First-principles data

Q: What does optB86b-vdW on r2SCAN geometries give for platinum impurity atoms dissolved in hexagonal Zr (P6_3/mmc) (remark: the same calculation in r2SCAN missed its lab check on differences between solutes)?
A: The equilibrium activation energy of diffusion by vacancies, from its most stable site is 2.94 eV.